{"compound": "tetragonal Cu9Al2Ge", "space_group": "#123", "method": "LDA", "density of states within about 0.4 eV of the Fermi level [states/eV per atom]": 0.294}
{"compound": "rhombohedral W2TiSi2C5", "space_group": "#160", "system": "C-site Ge (site 3 of 5), 1 out of 20", "method": "LDA", "density of states within about 0.4 eV of the Fermi level [states/eV per atom]": 0.399}
{"compound": "monoclinic Cd9Hg6Te2Se13", "space_group": "#8", "system": "pair in the close arrangement", "method": "r²SCAN", "interaction energy of the pair (negative for attraction) [eV]": -0.074}
{"compound": "tetragonal FrLiHgS2", "space_group": "#119", "method": "PET-MAD-S 1.6 (machine-learned potential)", "formation energy [eV/atom]": -1.02}
{"compound": "monoclinic MgCd2ZnS3Te", "space_group": "#6", "method": "PET-MAD-S 1.6 (machine-learned potential)", "bulk modulus [GPa]": 55}
{"compound": "TiRuAl2", "space_group": "F-43m", "system": "neutral Ti-on-Ru antisite, 32-atom cell", "method": "GGA-PBEsol", "remark": "doubtful: the moment doesn't fit the electron count, so bands are partly filled on this k-mesh", "net spin moment of the cell [μB]": 3.407, "largest spin moment on one atom [μB]": 1.151}
{"compound": "Ti4CoCu3", "space_group": "I4mm", "system": "neutral Ti vacancy (site 1 of 3), 32-atom cell, from the pure elements", "method": "r²SCAN", "formation energy [eV]": 3.46}
{"compound": "tetragonal Nb4VGa3(101) slab", "space_group": "#140", "system": "thickness t = 6.7 Å", "method": "BEEF-vdW", "density of states within about 0.2 eV of the Fermi level [states/eV per atom]": 0.869}
{"compound": "tetragonal TiIr2Ga", "space_group": "#123", "system": "neutral antisite Ga on the Ti sublattice, supercell of 32 atoms", "method": "r²SCAN", "mean outward shift of the defect site's first shell of neighbours [Å]": 0.005, "largest shift of a host atom [Å]": 0.020}
{"compound": "orthorhombic Ta2CN", "space_group": "#36", "system": "neutral antisite C on the N sublattice, supercell of 32 atoms", "method": "GGA-PBEsol", "density of states within about 0.4 eV of the Fermi level [states/eV per atom]": 0.536}
{"compound": "HfTiCu", "system": "thin film exposing the (110) face, thickness: approx. 11 Å", "method": "GGA-PBEsol", "work function [eV]": 4.03}
{"compound": "VNbCSn", "space_group": "P-3m1", "system": "Cr substituting for V, 1 in 8", "method": "PET-OMat-S (machine-learned potential)", "substitution energy [eV]": 0.88}
{"compound": "orthorhombic VSnS4", "space_group": "#31", "system": "free-standing 2D crystal, 2 monolayers", "method": "r2SCAN+D3(BJ)", "cleavage energy [J/m2]": 0.37}
{"compound": "tetragonal Sr3Ni4Sb4", "space_group": "#121", "system": "Sr-site La, 1 out of 9", "method": "GGA-PBEsol", "substitution energy [eV]": -0.24}
{"compound": "orthorhombic CuGeO3", "space_group": "Pmma", "method": "LDA+U", "remark": "not the ground state", "largest spin moment on one atom [μB]": 0.693}
{"compound": "tetragonal BaFeCoP2", "space_group": "#119", "system": "neutral antisite Co on the Fe sublattice, supercell of 25 atoms", "method": "vdW-DF", "density of states within about 0.4 eV of the Fermi level [states/eV per atom]": 0.644}
{"compound": "orthorhombic LaYIrGa(010) slab", "space_group": "#38", "system": "thickness t = 10.4 Å", "method": "r²SCAN", "work function [eV]": 2.94}
{"compound": "tetragonal Ag2SiAs2", "space_group": "#122", "method": "vdW-DF3-opt2", "remark": "doubtful: it includes the strain energy of another functional's geometry", "formation energy [eV/atom]": 0.06}
{"compound": "triclinic RbTeS2", "space_group": "#1", "method": "GGA-PBEsol", "density [g/cm³]": 3.587, "mean distance to the nearest neighbour [Å]": 2.494, "lattice constant a [Å]": 6.089, "lattice constant b [Å]": 6.214, "lattice constant c [Å]": 7.327, "mean distance from Te to its nearest neighbour [Å]": 2.555}
{"compound": "oxide argyrodite Li6PO5Br", "system": "neutral O vacancy (4-fold site), supercell of 52 atoms", "method": "GGA-PBEsol", "calculated widest gap near the Fermi level [eV]": 4.462, "calculated gap between filled and empty levels [eV]": 4.462}
{"compound": "monoclinic HfTiS2Se2", "space_group": "#6", "system": "free-standing 2D crystal, 1-layer", "method": "r2SCAN+D3(BJ)", "mean distance to the nearest neighbour [Å]": 2.498, "height between the outermost atoms [Å]": 2.993, "lattice constant a [Å]": 3.597, "lattice constant b [Å]": 6.220}
{"compound": "hexagonal La6In2Al(10-10) slab", "space_group": "#189", "system": "thickness t = 14.6 Å", "method": "r²SCAN", "surface energy [J/m2]": 0.85}
{"compound": "trigonal RbTlLiMnH6", "space_group": "#156", "method": "r²SCAN", "density [g/cm³]": 4.304, "mean distance to the nearest neighbour [Å]": 1.920, "lattice constant a [Å]": 5.704, "lattice constant c [Å]": 4.900, "mean distance from Tl to its 9 nearest neighbours [Å]": 2.817, "mean distance from Rb to its 9 nearest neighbours [Å]": 2.973}
{"compound": "hexagonal Y2Fe3Al(10-10) slab", "space_group": "#194", "system": "thickness t = 8.9 Å", "method": "GGA-PBEsol", "work function [eV]": 3.00}